First-principles data

According to r²SCAN+U, Sr3LaMn4O12 (Pmm2) has an average Bader volume of Sr of 14.9 Å³, an average Bader volume of La of 16.7 Å³, an average Bader volume of Mn of 6.7 Å³ and an average Bader volume of O of 11.4 Å³.

According to r2SCAN, tetragonal Sr-Au-Zn compound Sr2Au7Zn (P-4m2, #115) has an Au 5d electron count per atom (filled states) of 9.8, a centroid of the occupied Au 5d PDOS (E_F = 0) of -4.47 eV, a Zn 3d electron count per atom (filled states) of 10 and a centroid of the occupied Zn 3d PDOS (E_F = 0) of -7.47 eV.

According to r2SCAN, Ti4AgIn5 (P4/mmm) has an intraband plasma frequency of 2.71 eV, a v_F,rms of 3.03 ×10⁵ m/s, a λ × ρ_0 of 22.4 ×10⁻¹⁶ Ω m², a minimum plasma frequency of 1.34 eV, a max. plasma freq. of 3.18 eV and a ρλ product along the best axis of 16.8 ×10⁻¹⁶ Ω m².

At the r2SCAN level, NbPt9Al2 (P4/mmm) shows an imaginary part of the interband dielectric function at 0.5 eV of 28, an imaginary part of the interband dielectric function at 0.75 eV of 33, an imaginary part of the interband dielectric function at 1 eV of 32, an imaginary part of the interband dielectric function at 1.25 eV of 37, an imaginary part of the interband dielectric function at 1.5 eV of 34 and an imaginary part of the interband dielectric function at 2 eV of 38.

At the r2SCAN level, orthorhombic Ba-Y-Pd-Al compound BaYPd2Al4 (Amm2, #38) shows an imaginary part of the interband dielectric function at 0.5 eV of 75, an imaginary part of the interband dielectric function at 0.75 eV of 37, an imaginary part of the interband dielectric function at 1 eV of 24, an imaginary part of the interband dielectric function at 1.25 eV of 24, an imaginary part of the interband dielectric function at 1.5 eV of 16 and an imaginary part of the interband dielectric function at 2 eV of 17.

According to r2SCAN, orthorhombic NpTiS3 (neptunium titanium sulfide) (Pnma, #62) has a heat of formation of -1.88 eV atom⁻¹.

At the r²SCAN+rVV10 shifted to the HSE06 gap level, trigonal Tl2Bi2SnS6 (thallium bismuth tin sulfide) (P-31m, #162) shows a static refractive index n(0) of 3.05, a high-frequency relative permittivity of 9.33, a refractive index at a wavelength of 589 nm of 3.52, a long-wavelength birefringence of 0.026, a Δn(589 nm) of 0.212 and an energy at which direct absorption first reaches 1 per micrometre of 1.68 eV.

At the r2SCAN level, tetragonal Ni-Zn-Ga compound Ni15Zn4Ga (P4/mmm, #123) shows a zz component of the Ga electric-field-gradient tensor in its principal axis system of -0.34 ×10²¹ V/m², an electric field gradient asymmetry η at the gallium nucleus of 0.00, a magnitude of e²qQ/h at the Ga site of 1.40 MHz and a maximum gallium nuclear quadrupole resonance (NQR) frequency of 0.701 MHz.

At the r2SCAN level, tetragonal LaMnFeSi2 (lanthanum manganese iron silicide) (I-4m2, #119) shows an average Bader charge of La of 1.47 e, an average Bader charge of Mn of 0.36 e, an average Bader charge of Fe of 0.02 e and an average Bader charge of Si of -0.92 e.

According to r2SCAN, K2CeCdO4 (P2/m) has a d_NN(Ce–O) of 2.22 angstrom, a d_NN(Cd–O) of 2.38 angstrom and a d_NN(K–O) of 2.66 angstrom.

According to r²SCAN + SOC, orthorhombic Na3IrH6 (sodium iridium hydride) (Pnma, #62) has a valence-band spin splitting of 0.00 meV, a valence-band spin-splitting strength α_v of 0.00 eV Å, a conduction-electron spin splitting of 0.00 meV and a conduction-band spin-splitting constant α of 0.00 eV Å.

At the r2SCAN level, tetragonal Zr-Cu-Ag compound Zr2CuAg (P4mm, #99) shows a heat of formation of -0.10 eV atom⁻¹.

At the r2SCAN level, monoclinic SrGeP2 (C2/c, #15) shows an average Bader charge of Sr of 1.48 e, an average Bader charge of Ge of 0.73 e and an average Bader charge of P of -1.10 e.

According to r2SCAN, tetragonal Hf-V-Al compound HfVAl6 (P4/mmm, #123) has an imaginary part of the interband dielectric function at 0.5 eV of 33, an imaginary part of the interband dielectric function at 0.75 eV of 28, an imaginary part of the interband dielectric function at 1 eV of 20, an imaginary part of the interband dielectric function at 1.25 eV of 21, an imaginary part of the interband dielectric function at 1.5 eV of 25 and an imaginary part of the interband dielectric function at 2 eV of 22.

At the r2SCAN level, YSc2CBi (P4/mmm) shows an imaginary part of the interband dielectric function at 0.5 eV of 14, an imaginary part of the interband dielectric function at 0.75 eV of 15, an imaginary part of the interband dielectric function at 1 eV of 26, an imaginary part of the interband dielectric function at 1.25 eV of 20, an imaginary part of the interband dielectric function at 1.5 eV of 13 and an imaginary part of the interband dielectric function at 2 eV of 8.3.

At the r2SCAN level, monoclinic La-In-Ga compound La2In2Ga (C2/m, #12) shows a real dielectric function ε_1(633 nm) of 2.7 and an optical dielectric constant (imaginary part, 633 nm) of 17.